We ran RPBE//rev-vdW-DF2 on the reaction Rh(EtCp)(chd)* + O* → Rh(EtCp)* + cyclo[CH(O)CHCH2CH2CHCH]* on Rh(100) (chd: 1,3-cyclohexadiene) (remark: this method puts whole depositions too far uphill) and found that its reaction energy (each species adsorbed separately) is -1.63 eV. When the reaction dmap* → CH3CHCH2N(CH3)CH3* + O* on Ni/Si-terminated NiSi(010) (axes b < a < c) (dmap: 1-dimethylamino-2-propoxide) is calculated with rev-vdW-DF2 (remark: not checked against measurements), the reaction energy (each species adsorbed separately) is -1.19 eV.